Calculated properties

- indium gallium nitride InGaN2 [Cm], (010) slab, 5.0 Å film: RPBE (remark: doubtful: it includes the strain energy of another functional's geometry) surface energy 1.40 J/m2
- LaSbO4(100) slab [Pbcn], 8.1 Å film: r2SCAN+D3(BJ) surface energy 1.46 J/m2
- sodium tin phosphide NaSnP [P63mc], (11-20) slab, 7.9 Å film: GGA-PBE surface energy 0.52 J/m2
- FeCoB2 [Pmc21], (010) surface, 3.9 Å film: GGA-PBEsol surface energy 3.31 J/m2
- L12 Fe3Pt [Pm-3m], (111) surface, 8.5 Å film: GGA-PBE (remark: doubtful: it includes the strain energy of another functional's geometry) surface energy 1.85 J/m2
- cadmium mercury sulfide CdHg4S5 [R3m], (11-20) slab, 4.1 Å film: GGA-PBEsol surface energy 0.22 J/m2
- HfZrTi2N2 [Cmmm], (100) surface, 10.4 Å film: PET-OMat-S (machine-learned potential) surface energy 1.88 J/m2
- zinc-blende CdS(110) slab, 18.6 Å film: GGA-PBEsol surface energy 0.43 J/m2
- B2 TiZn(110) slab [Pm-3m], 6.6 Å film: SevenNet-l3i5 (machine-learned potential) surface energy 1.42 J/m2
- AgAl6 intermetallic [C2/m], (100) slab, 13.0 Å film: GGA-PBE (remark: doubtful: it includes the strain energy of another functional's geometry) surface energy 0.99 J/m2
- PbCl2-type BaBr2(001) slab, 9.9 Å film: PBEsol+D3(BJ) (remark: doubtful: it includes the strain energy of another functional's geometry) surface energy 0.43 J/m2
- hafnium titanium carbide HfTiC [R3m], (11-20) slab, 7.9 Å film: PET-OMAD-S (machine-learned potential) surface energy 2.66 J/m2
- zinc-blende GaP(110) slab, 11.7 Å film: LAK (remark: doubtful: it includes the strain energy of another functional's geometry) surface energy 0.92 J/m2; vs experiment: surface energy = 1.9 J/m² (zinc-blende, (110) face)
- tungsten hafnium oxide WHfO4 [Pmn21], (100) slab, 6.1 Å film: PET-MAD-S 1.6 (machine-learned potential) surface energy 1.22 J/m2
- iron nickel boride FeNiB2 [P21/m], (010) slab, 7.5 Å film: PET-OMat-S (machine-learned potential) surface energy 2.81 J/m2
- hafnium molybdenum iron antimonide HfMoFe2Sb2 [R3m], (11-20) slab, 6.3 Å film: RPBE+U (remark: doubtful: it includes the strain energy of another functional's geometry) surface energy 1.66 J/m2
- ZnBi2O6 [P42/mnm], (001) surface, 19.9 Å film: PET-OMat-S (machine-learned potential) surface energy 1.49 J/m2
- Cd2ZnSeTe2(010) slab [Imm2], 6.6 Å film: GGA-PBEsol surface energy 0.34 J/m2
- tantalum vanadium oxide TaVO5 [P21/m], (010) slab, 5.6 Å film: r2SCAN meta-GGA surface energy 0.61 J/m2
- LiNbO3-type LiTaO3(11-20) slab, 10.3 Å film: PW91 (remark: doubtful: it includes the strain energy of another functional's geometry) surface energy 1.14 J/m2
- C40 TaSi2(0001) slab [P6222], 11.0 Å film: GGA-PBEsol (remark: doubtful: it includes the strain energy of another functional's geometry) surface energy 2.64 J/m2
- YNbSi4 [Amm2], (010) surface, 7.3 Å film: GGA-PBE surface energy 1.49 J/m2
- NaTlGeF6(110) slab [F-43m], 8.8 Å film: PET-MAD-S 1.6 (machine-learned potential) surface energy 0.30 J/m2
- hafnium vanadium nitride HfVN2 [P-6m2], (11-20) slab, 7.1 Å film: DFT-LDA (remark: doubtful: it includes the strain energy of another functional's geometry) surface energy 1.98 J/m2